Computed values

Ir4Si5 [P21/m], at 600 K; r²SCAN (remark: metallic, and in good metals electrons carry most of the heat; by r2SCAN, their part is 24 W/(m K) at 300 K; the lattice part leaves out scattering by electrons, so may be too high); lattice thermal conductivity along the a axis: 4.2 W/m-K; LTC along the b-axis: 3.5 W/m-K; lattice part of the thermal conductivity along c: 3.8 W/m-K
barium azide [P2<sub>1</sub>/m], conduction-band electrons; r2SCAN+SOC; 300 K Seebeck coefficient when doped to 1e+18 carriers per cubic centimeter: -562 μV K⁻¹; 300 K Seebeck coefficient when doped to 1e+19 carriers per cubic centimeter: -364 μV K⁻¹; 300 K Seebeck coefficient when doped to 1e+20 carriers per cubic centimeter: -174 μV K⁻¹; 300 K Seebeck coefficient when doped to 1e+21 carriers per cubic centimeter: -33 μV K⁻¹
Sr6ZnNb2O12 [C2/m]; r²SCAN (remark: has imaginary modes); optical permittivity ε<sub>opt</sub>: 4.11; real part of the refractive index: 2.03; birefringence: 0.016; sub-gap reflectivity R: 0.115; electronic polarizability α<sub>e</sub>: 36.8 Å³ per formula unit; ω<sub>LO</sub>,max: 847 cm^-1
CdGdCsSe<sub>3</sub> [Cmcm], temp. 300 K; r2SCAN+rVV10; lattice thermal conductivity: 1.3 W/m-K; phonon thermal conductivity of the isotopically pure crystal: 1.3 W/m-K; lattice thermal conductivity at a grain size of 100 nm: 1.1 W/m-K; phonon thermal diffusivity D<sub>ph</sub>: 1.0 mm²/s; isochoric heat capacity per unit volume: 1.28 MJ/(m³ K); anharmonic phonon line width in % of frequency (heat-capacity-weighted average): 1.8